At the PBE0-D3(BJ)//ωB97X-D3(BJ) level, gaseous PtO2 (name: platinum dioxide) (remark: not checked against measurements) shows an EA (vertical) of 2.67 eV and an adiabatic EA of 2.89 eV.
At the r²SCAN+rVV10 level, a free-standing (112) slab of tetragonal (P42/nmc) ZrO$_{2}$ with 8 cation layers (indexed with a = 3.6 Å, b = 3.6 Å, c = 5.2 Å, 3 × (O → NH) per 37 Å² on each surface) (remark: not checked against measurements; sensitive to the arrangement of H; the k-mesh can miss a band edge) shows a mean electron affinity χ of the two faces, referenced to the bulk conduction band minimum of 0.99 eV.
At the r²SCAN with a full core hole level, an O atom (neighbours Zn at 2.03 Å (which has 4 O), In at 2.09 Å (5 O), In at 2.12 Å (5 O), In at 2.34 Å (6 O); 2.43 Å from the defect) at an O vacancy (charge +2; the missing O was bonded to 2 In and 2 Zn; nearest metals In at 2.4 Å, Zn at 2.7 Å, In at 2.8 Å, Zn at 3.2 Å and In at 3.6 Å) in a-In–Ga–Zn–O with cation ratio In:Ga:Zn = 2:1:2 (remark: such values missed their lab check; a learned potential made the glass; includes a lasting rearrangement of the glass) shows a chemical shift of the O K absorption edge onset vs. the same atom with the defect absent of -0.32 eV and a shift of the intensity-weighted mean energy of the O K-edge absorption vs. the same atom with the defect absent of 0.03 eV.
At the transition-state theory on optB88-vdW//r²SCAN+rVV10 level, methanethiol adsorbed on amorphous Si$_{3}$N$_{4}$ with surface densities of 4.3 NH$_{2}$ and 4.3 NH per nm² (surface cell area 1.16 nm²) (remark: not checked against measurements; one patch of a glass that a learned potential made; the slab has a lower form) shows an activation energy for molecular desorption from the Arrhenius equation at 250 °C of 0.57 eV, a log10 of the first-order rate constant for molecular desorption in s⁻¹ at 150 °C of 9.2, a log10 of the first-order rate constant for molecular desorption in s⁻¹ at 250 °C of 10.5, a log10 of the first-order rate constant for molecular desorption in s⁻¹ at 350 °C of 11.3 and a log10 of the first-order rate constant for molecular desorption in s⁻¹ at 450 °C of 12.0.
At the r²SCAN-D4//ωB97X-D3(BJ) level, the dissociative attachment process e + MoH$_{2}$Cl → Cl + MoH$_{2}$⁻ in the gas phase (remark: not checked against measurements) shows a thermochemical threshold at 0 K of 3.04 eV.
At the rev-vdW-DF2 level, AlBrCl$_{2}$ on Al-terminated γ-TiAl(110) (remark: this method missed its lab check) shows a chemisorption or physisorption energy (negative if bound) of -2.05 eV and a formation energy relative to Al(s), HBr(g), HCl(g) and H$_{2}$(g) of -5.04 eV.
At the RPBE//rev-vdW-DF2 level, the reaction Rh(CH2CHCH2)(CO)2* → Rh(CH2CHCH2)(CO)* + CO* on Rh(111) shows an activation barrier relative to the adsorbed reactant of 0.22 eV and an E$_{TS}$ − E(gas-phase reactant) of -1.41 eV.
At the PBE0-D3(BJ)//ωB97X-D3(BJ) level, the gas-phase dissociative electron attachment e⁻ + RhCp(SMe2) → Rh(SMe2) + Cp⁻ (remark: not checked against measurements; a ground state's spin is unsure) shows a thermochemical threshold at 0 K of 1.41 eV.